DFT results

At the DFT (r2SCAN) level, tetragonal MgBeSn2P4(121) surface [I-4, No. 82] shows a surface formation energy of 0.87 J/m^2.